Simulation summary

compound & symmetry & case & method & remark & result \\
\hline
trigonal Sc2GaF9 & P-3m1, No. 164 & - & DFT-r2SCAN & doubtful: two programs disagree under PBEsol & electron effective mass m* 4.37 m₀ \\
cubic MgHfPtZn & F-43m, No. 216 & (110) face, 9.1 Å film & r²SCAN+D3(BJ)+SOC & - & average DOS within approximately ±0.2 eV of the Fermi level 0.550 states/eV per atom \\
tetragonal SrPtGa3 & I4mm, No. 107 & - & PET-OMat-S (machine-learned potential) & - & minimum optical phonon frequency ω_min at the Γ point (imaginary modes negative) 68.00 cm⁻¹ \\
AlB2-type hafnium diboride & - & tellurium-on-boron substitution (Te_B), 1 in 16 & DFT (LDA) & - & average DOS within approximately ±0.4 eV of the Fermi level 0.265 states/eV per atom \\
orthorhombic titanium monosilicide & Cmmm, No. 65 & (100) face, 9.0 Å film & DFT-HSE06 & doubtful: it includes the strain energy of another functional's geometry & surface energy per unit area 1.7 J/m2 \\
trigonal Ca2PbI6 & P-31m, No. 162 & nanosheet, 1 layer & r²SCAN+D3(BJ) & - & formation energy from the elements -1.7 eV per atom \\
orthorhombic SrCaHgAs2 & Cmc21, No. 36 & (100) face, 8.7 Å film & PBEsol+D3 & - & electron affinity χ 3.0 eV \\
hexagonal V4GeSiN2 & P-6m2, No. 187 & (11-20) face, 5.9 Å film & DFT (LDA) & - & theoretical band gap 0.0 eV \\
orthorhombic BaGa2Si2 & Cmcm, No. 63 & (100) face, 6.4 Å film & DFT-PBEsol & - & average DOS within approximately ±0.2 eV of the Fermi level 0.507 states/eV per atom \\
YbBr2 & Pnnm & (001) surface, 10.6 Å film & r²SCAN+D4 & doubtful: it includes the strain energy of another functional's geometry & surface energy per unit area 0.5 J/m2 \\
MnCr3Ga2 & Amm2 & - & MACE-MPA-0 (machine-learned potential) & - & modulus of rigidity (Hill average) 94.70 GPa; Young's modulus (Voigt–Reuss–Hill average) 228.1 GPa; maximum phonon frequency at Γ (simulation cell) 257.1 cm⁻¹; mixing enthalpy with respect to I4/mmm Mn2Ga and I4/mmm Cr2Ga -11.89 meV atom⁻¹; Poisson's ratio from the Hill-averaged bulk and shear moduli 0.204; vL (polycrystal) 5.824 km s⁻¹ \\
monoclinic AsS2 & C2, No. 5 & nanosheet, 2 layers & HISS & - & electron effective mass m* 0.90 m₀ \\
monoclinic Fe2Nb2O7 & C2/m, No. 12 & (010) face, 8.1 Å film & HSEsol & - & magnetic moment 0.7 μB/atom \\
YPd2Ga & - & thin film exposing the (100) face, about 7 Å thick, with Si for the outermost Ga & DFT-PBEsol & doubtful: the average over energy may be far from the value at the Fermi level itself, and can even change the other way & average DOS within approximately ±0.2 eV of the Fermi level 0.728 states/eV per atom \\
tetragonal NiAu2 & I4/mmm, No. 139 & - & EAM (force field) & - & incompressibility 154 GPa \\
trigonal HfZrCN & P3m1, No. 156 & - & SG4 & - & average DOS within approximately ±0.4 eV of the Fermi level 0.233 states/eV per atom \\